Simulation summary

3C-SiC (space group F-43m), H on C's site, neutral, 1 unpaired electron, H relaxed off the site, 1e20 defects/cm³, 300 K, relaxation-time approximation by PBEsol (partly with r²SCAN force constants) + T-matrix and Boltzmann transport (remark: the same calculation in r2SCAN missed its lab check; leaves out scattering by the defect's spin or reorientation; may not be converged in the phonon mesh; from a small supercell, whose images affect the defect strongly) → phonon frequency at 50% cumulative lattice thermal conductivity 1.9 THz, phonon MFP Λ at κ_cum/κL = 50% 2100 nm